{"formula": "amorphous In-Ga oxide (In:Ga = 2:1)", "case": "O atom (bonded to 2 In and 2 Ga at 2.00 to 2.17 Å), defect-free, quenched sample 2", "xc": "HSE06 on r²SCAN geometries", "remark": "such values missed their lab check; a learned potential made the glass", "¹⁷O quadrupolar coupling constant C_Q [MHz]": 2.63}
{"formula": "a-InGaZnO4 obtained at a quenching rate of 270 K ps⁻¹", "case": "O atom (bonded to 2 In and 1 Ga; 1.64 Å from the defect) at interstitial H (charge -1; as a hydroxyl; nearest metals Ga at 2.5 Å, Ga at 2.6 Å, Zn at 2.6 Å, In at 2.7 Å and Ga at 2.8 Å)", "xc": "LAK on r²SCAN geometries", "remark": "such values missed their lab check; a learned potential made the glass; it may ionize in a larger cell; metals trap two of the electrons, and in HSE06 such forms are almost never as stable as charge +1; includes a lasting rearrangement of the glass", "¹⁷O quadrupolar coupling constant C_Q [MHz]": -3.30}
{"formula": "amorphous In-Ga-Zn oxide (In:Ga:Zn = 3:1:2)", "case": "O atom (bonded to 3 In and 1 Zn; 2.41 Å from the defect) at an O vacancy (charge +2; the missing O was bonded to 2 In and 1 Zn; nearest metals Zn at 2.0 Å, In at 2.3 Å, In at 2.6 Å, Ga at 3.2 Å and Zn at 3.3 Å)", "xc": "r²SCAN", "remark": "such values missed their lab check; a learned potential made the glass", "¹⁷O quadrupolar coupling constant C_Q [MHz]": 2.95, "electric field gradient asymmetry parameter": 0.61}
{"formula": "amorphous oxide with a metal composition of In:Ga:Zn = 2:1:2", "case": "O atom (bonded to 2 In and 1 Zn; 2.76 Å from the defect) at interstitial H (charge -1; as H on metal; nearest metals Zn at 1.7 Å, Zn at 1.7 Å, In at 2.7 Å, In at 3.2 Å and Zn at 3.4 Å)", "xc": "LAK on r²SCAN geometries", "remark": "such values missed their lab check; a learned potential made the glass; usually not the lowest form at this charge", "¹⁷O quadrupolar coupling constant C_Q [MHz]": 5.38}
{"formula": "amorphous oxide with a metal composition of In:Ga:Zn = 2:1:3", "case": "O atom (bonded to 1 In, 1 Ga and 2 Zn; 3.04 Å from the defect) at an O vacancy (charge 0; the missing O was bonded to 1 In, 2 Ga and 1 Zn; nearest metals Ga at 1.5 Å, In at 1.9 Å, Zn at 2.0 Å, Ga at 2.4 Å and In at 3.2 Å)", "xc": "HSE06 on r²SCAN geometries", "remark": "such values missed their lab check; a learned potential made the glass", "¹⁷O quadrupolar coupling constant C_Q [MHz]": -1.60}
{"formula": "In-Zn-O in the amorphous phase (In:Zn at. ratio 1:2)", "case": "O atom (neighbours Zn at 1.96 Å (which has 4 O), Zn at 2.04 Å (5 O), Zn at 2.06 Å (4 O), Zn at 2.09 Å (4 O), In at 2.63 Å (5 O); 3.93 Å from the defect) at an O vacancy holding one H (charge -1; as H on metal; the missing O was bonded to 4 In; nearest metals In at 1.9 Å, In at 2.2 Å, In at 2.3 Å, In at 2.7 Å and Zn at 2.9 Å)", "xc": "LAK on r²SCAN geometries", "remark": "such values missed their lab check; a learned potential made the glass; it may ionize in a larger cell; metals trap two of the electrons, and in HSE06 such forms are almost never as stable as charge +1", "¹⁷O quadrupolar coupling constant C_Q [MHz]": 3.00, "electric field gradient asymmetry parameter": 0.86}
{"formula": "amorphous In-Ga-Zn oxide (In:Ga:Zn = 1:3:2)", "case": "O atom (bonded to 1 Ga and 2 Zn; 3.25 Å from the defect) at interstitial H (charge -1; as H on metal; nearest metals Zn at 1.7 Å, Zn at 2.1 Å, Ga at 2.5 Å, In at 3.2 Å and Zn at 3.4 Å)", "xc": "r²SCAN", "remark": "such values missed their lab check; a learned potential made the glass; usually not the lowest form at this charge; the sign means little, as η is near 1", "¹⁷O quadrupolar coupling constant C_Q [MHz]": 3.39, "electric field gradient asymmetry parameter": 0.98}
{"formula": "In-Zn-O in the amorphous phase (In:Zn at. ratio 1:1)", "case": "O atom (bonded to 1 In and 3 Zn at 1.95 to 2.48 Å), pristine, quenched model 4", "xc": "HSE06 on r²SCAN geometries", "remark": "such values missed their lab check; a learned potential made the glass; the sign means little, as η is near 1", "¹⁷O quadrupolar coupling constant C_Q [MHz]": 4.42}
{"formula": "amorphous oxide with a metal composition of In:Ga:Zn = 2:1:1", "case": "O atom (bonded to 1 In, 2 Ga and 1 Zn at 1.91 to 2.31 Å), pristine, quenched model 1", "xc": "r²SCAN", "remark": "such values missed their lab check; a learned potential made the glass", "¹⁷O quadrupolar coupling constant C_Q [MHz]": 2.59, "electric field gradient asymmetry parameter": 0.78}
{"formula": "amorphous oxide with a metal composition of In:Ga:Zn = 2:2:1", "case": "O atom (bonded to 1 In and 2 Ga at 1.84 to 2.12 Å) (the lower in coupling of 2 such), pristine, quenched model 4", "xc": "r²SCAN with semicore states", "remark": "such values missed their lab check; a learned potential made the glass", "¹⁷O quadrupolar coupling constant C_Q [MHz]": 5.59}
{"formula": "amorphous oxide with a metal composition of In:Ga:Zn = 4:1:1", "case": "O atom (bonded to 2 In and 2 Ga; 3.42 Å from the defect) at an O vacancy (charge +2; the missing O was bonded to 3 In and 1 Ga; nearest metals Ga at 2.1 Å, In at 2.5 Å, In at 2.5 Å, In at 2.6 Å and Zn at 2.8 Å)", "xc": "LAK on r²SCAN geometries", "remark": "such values missed their lab check; a learned potential made the glass", "¹⁷O quadrupolar coupling constant C_Q [MHz]": 3.21}
{"formula": "In-Zn-O in the amorphous phase (In:Zn at. ratio 5:1)", "case": "O atom (bonded to 4 In at 2.10 to 2.26 Å), pristine, quenched model 2", "xc": "LAK on r²SCAN geometries", "remark": "such values missed their lab check; a learned potential made the glass; the sign means little, as η is near 1", "¹⁷O quadrupolar coupling constant C_Q [MHz]": 1.81}